Computed values

PaRbS3 (No. 221) by r2SCAN meta-GGA => density 4.72 g/cm³, energy above competing phases -64 meV/atom, cohesive energy 5.02 eV/atom
PbPtF6 (R-3m) by DD-r²SCANH with spin-orbit coupling => excess of the least direct gap over the band gap by DD-r2SCANH 0.26 eV
LaSbO3 (No. 14) by r²SCAN+rVV10 => volume 17.9 Å³ per atom
AgAuS (Pnma) by HSE06 hybrid DFT => theoretical band gap 1.38 eV